Simulation summary

Compound & Case & Functional & Remark & ΔE_elec(singlet − triplet) [eV] \\
\hline
gaseous MoOCl2 & name: dichlorooxomolybdenum & PBE0-D3(BJ)//ωB97X-D3(BJ) & the singlet is spin-contaminated, so the true gap is probably about twice this & 0.29 \\
gaseous NiOCl⁻ & triplet, anion of: chlorooxonickel & PBE0-D3(BJ)//ωB97X-D3(BJ) & the singlet is spin-contaminated, so the true gap is probably about twice this & 0.46 \\
gaseous MoOClI & name: chloroiodooxomolybdenum & PBE0-D3(BJ)//ωB97X-D3(BJ) & the singlet is spin-contaminated, so the true gap is probably about twice this & 0.29 \\
gaseous Ni(dmap)⁺ & triplet, cation of: (1-dimethylamino-2-propoxo)nickel & PBE0-D3(BJ)//ωB97X-D3(BJ) & the singlet is spin-contaminated, so the true gap may differ much & 0.30 \\
gaseous TeF⁺ & triplet, cation of: tellurium monofluoride & r2SCAN-D4//ωB97X-D3(BJ) & the singlet is spin-contaminated, so the true gap is probably about twice this & 0.35 \\
gaseous V(SiH3)Cl3⁺ & triplet, rearranged, cation of: trichloro(silyl)vanadium & PBE0-D3(BJ)//ωB97X-D3(BJ) & the singlet is spin-contaminated, so the true gap is probably about twice this & 0.35 \\
gaseous ZrCpF & name: (cyclopentadienyl)fluorozirconium & B2GP-PLYP-D3(BJ)//ωB97X-D3(BJ) & the singlet is spin-contaminated, so the true gap is probably about twice this & 0.15 \\
gaseous MoEtCl3 & name: trichloro(ethyl)molybdenum & PBE0-D3(BJ)//ωB97X-D3(BJ) & the singlet is spin-contaminated, so the true gap is probably about twice this & 0.38 \\
gaseous WOF⁺ & triplet, cation of: fluorooxotungsten & B2GP-PLYP-D3(BJ)//ωB97X-D3(BJ) & the singlet is spin-contaminated, so the true gap is probably about twice this & 0.29 \\
gaseous Pd(OH)2 & name: dihydroxopalladium & PBE0-D3(BJ)//ωB97X-D3(BJ) & the singlet is spin-contaminated, so the true gap is probably about twice this & 0.15 \\
gaseous NbS⁻ & triplet, anion of: niobium monosulfide & PBE0-D3(BJ)//ωB97X-D3(BJ) & the singlet is spin-contaminated, so the true gap is probably about twice this; a ground state's spin is unsure & 0.42 \\
gaseous WCl3⁺ & triplet, cation of: tungsten trichloride & ωB97M-V//ωB97X-D3(BJ) & the singlet is spin-contaminated, so the true gap may differ much; a ground state's spin is unsure & 0.00 \\
gaseous Fe(CO)3(PH3) & name: tricarbonyl(phosphine)iron & B2GP-PLYP-D3(BJ)//ωB97X-D3(BJ) & a ground state's spin is unsure; spin-contaminated & -1.57 \\
gaseous IrFCl⁻ & triplet, anion of: chlorofluoroiridium & PBE0-D3(BJ)//ωB97X-D3(BJ) & the singlet is spin-contaminated, so the true gap is probably about twice this & 0.39 \\
gaseous Ge(hmds)⁻ & triplet, anion of: (bis(trimethylsilyl)amido)germanium & ωB97M-V//ωB97X-D3(BJ) & the singlet is spin-contaminated, so the true gap is probably about twice this & 0.18 \\
gaseous Al(AsH3)⁻ & triplet, anion of: (arsine)aluminium & ωB97M-V//ωB97X-D3(BJ) & the singlet is spin-contaminated, so the true gap is probably about twice this & 0.18 \\
gaseous RhMe & name: methylrhodium & PBE0-D3(BJ)//ωB97X-D3(BJ) & the singlet is spin-contaminated, so the true gap may differ much; a ground state's spin is unsure & 0.22 \\
gaseous Ge(NMe2)⁻ & triplet, anion of: (dimethylamido)germanium & B2GP-PLYP-D3(BJ)//ωB97X-D3(BJ) & the singlet is spin-contaminated, so the true gap may differ much; a ground state's spin is unsure & 0.16 \\
gaseous TaCl(OH)⁻ & triplet, anion of: chloro(hydroxo)tantalum & PBE0-D3(BJ)//ωB97X-D3(BJ) & the singlet is spin-contaminated, so the true gap is probably about twice this; a ground state's spin is unsure & 0.22 \\
gaseous RuF2(NH2)⁻ & triplet, anion of: amidodifluororuthenium & PBE0-D3(BJ)//ωB97X-D3(BJ) & the singlet is spin-contaminated, so the true gap is probably about twice this & 0.41 \\
gaseous WHF3 & name: trifluorohydridotungsten & PBE0-D3(BJ)//ωB97X-D3(BJ) & the singlet is spin-contaminated, so the true gap is probably about twice this & 0.39 \\
gaseous Sn(CF3)⁻ & triplet, anion of: (trifluoromethyl)tin & B2GP-PLYP-D3(BJ)//ωB97X-D3(BJ) & the singlet is spin-contaminated, so the true gap is probably about twice this & 0.23 \\
gaseous TaClBr2 & name: dibromochlorotantalum & r2SCAN-D4//ωB97X-D3(BJ) & the singlet is spin-contaminated, so the true gap may differ much; a ground state's spin is unsure & 0.02 \\
gaseous NbFCl3⁻ & triplet, anion of: trichlorofluoroniobium & PBE0-D3(BJ)//ωB97X-D3(BJ) & the singlet is spin-contaminated, so the true gap is probably about twice this & 0.36 \\
gaseous Mn(CO)3⁻ & triplet, anion of: tricarbonylmanganese & r2SCAN-D4//ωB97X-D3(BJ) & the singlet is spin-contaminated, so the true gap may differ much; a ground state's spin is unsure & 0.25 \\
gaseous WCl3Br & name: bromotrichlorotungsten & B2GP-PLYP-D3(BJ)//ωB97X-D3(BJ) & the singlet is spin-contaminated, so the true gap is probably about twice this & 0.32 \\
gaseous TiCl(OMe) & name: chloro(methoxo)titanium & r2SCAN-D4//ωB97X-D3(BJ) & the singlet is spin-contaminated, so the true gap is probably about twice this & 0.44 \\
gaseous NiI⁺ & triplet, cation of: nickel monoiodide & PBE0-D3(BJ)//ωB97X-D3(BJ) & the singlet is spin-contaminated, so the true gap is probably about twice this; a ground state's spin is unsure & 0.31 \\
gaseous V(NH2)4⁻ & triplet, anion of: tetraamidovanadium & B2GP-PLYP-D3(BJ)//ωB97X-D3(BJ) & the singlet is spin-contaminated, so the true gap is probably about twice this & 0.57 \\
gaseous MoOFCl & name: chlorofluorooxomolybdenum & B2GP-PLYP-D3(BJ)//ωB97X-D3(BJ) & the singlet is spin-contaminated, so the true gap is probably about twice this & 0.26 \\
gaseous TiCl(OH)2⁻ & triplet, anion of: chlorodihydroxotitanium & r2SCAN-D4//ωB97X-D3(BJ) & the singlet is spin-contaminated, so the true gap may differ much; a ground state's spin is unsure & 0.03 \\
gaseous NiH⁺ & triplet, cation of: nickel monohydride & B2GP-PLYP-D3(BJ)//ωB97X-D3(BJ) & the singlet is spin-contaminated, so the true gap may differ much & 0.58 \\